Formula; Symmetry; System; Theory; Remark; Result
Ba0.75Sr0.25WO4; I4_1/a, tetragonal; chemically disordered alloy; DFT (r2SCAN); -; "energy of mixing 5.0 meV atom⁻¹; regular solution parameter Ω 0.161 eV per shared site; crystallographic density D_x 6.34 g cm⁻³; V/V_Vegard − 1 0.1 %"
Cu2TiTe3 (100); C2/m, monoclinic; Cu termination above 2 Te; DFT (r2SCAN); -; work function Φ 4.51 eV
zinc-blende CdTe; -; vacancy–As defect pair (V_Cd–As_Te); hybrid DFT (HSE06); "the host may rearrange around As_Te–v_Cd(-1); As_Te–v_Cd can rearrange into a lower defect"; "(−/2−) double acceptor level above the valence band 0.91 eV; (−/2−) double acceptor level below the conduction band 0.60 eV"
Y2IrO6 (10-2); P2_1/c, monoclinic; O termination above O and Y, from the bulk band edges; DFT (r2SCAN); -; CBM depth below vacuum 5.77 eV
double perovskite La2MgTiO6; -; Ti vacancy (V_Ti); r²SCAN with HSE06 band edges; further charges may be stable; FWHM at room temperature of the luminescence from electron capture by a centre of charge -3 0.59 eV
YPdSi (021); Pmmn, orthorhombic; Y4Pd2Si2 termination above Pd; DFT (r2SCAN); -; shift of the outer Si atoms toward the vacuum, relative to the slab midplane -0.13 angstrom
orthorhombic La2TiO5; -; O self-interstitial (O_i), at the allowed chemical potentials that minimize its formation energy; r²SCAN with HSE06 band edges; further charges may be stable; "formation energy at the VBM for charge state 0 1.65 eV; formation energy at the VBM for charge state -1 3.79 eV; formation energy at the VBM for charge state -2 5.54 eV"
HgZnTe2; P-4m2; Li on Zn's site; hybrid DFT (HSE06); -; "acceptor ionization energy (0/−) 0.02 eV; (0/−) acceptor level below the conduction band 0.95 eV"